Within DFT (r2SCAN), a Σ3 twist (110) grain boundary in Cu is found to have an E_GB of 0.822 J/m², an excess volume V_ex of 0.125 Å and a specific resistance γ_R of 0.117 fΩ m².
the Ru bicrystal boundary on (31-40) was studied in r2SCAN (VASP, on a learned potential's structure, cutoff ev: 450, mesh ang: 45, semicore: True), where its E_GB equals 1.978 J/m².
the Mo Σ13(134) grain boundary was studied in PET-MAD (a learned potential), where its E_GB equals 1.74 J/m² and its excess volume V_ex equals 0.192 Å.